Simulation summary

[a calculation of the electrons' pair interaction (RPA screening on LDA's bands)] Na3SrNb4O12 [Im-3]: screened Coulomb repulsion μ = 0.28
[DFT (r2SCAN)] (011) Ba2BiTaO6 surface [C2/m] (remark: perhaps lowered by a distortion): surface energy = 0.65 J/m2
[DFT (PBEsol)] Li3V4B10F2 [R-3m]: energy of formation = -1.14 eV/atom
[RPA, on RPBE's structures] (001) Ti4Ru3Pt surface [Pmmm], sites: 2: adsorption energy of CO in the RPA = -1.75 eV
[r²SCANh] TiGe23N32 [P-43m]: net moment = 0.00 μB/atom
[r²SCAN+rVV10] GaO(NH2) [P2]: density = 4.02 g/cm³, cohesive energy = 4.02 eV/atom
[r²SCAN+rVV10] Ba16Hf8S35 [C2]: mean surface energy of the equilibrium shape = 0.38 J/m², share of the equilibrium shape on its main form of face = 63 %, flatness of the equilibrium shape = 3.1
[r²SCAN+rVV10] W7S22 [P1]: shear modulus = 18 GPa, Young's modulus = 47 GPa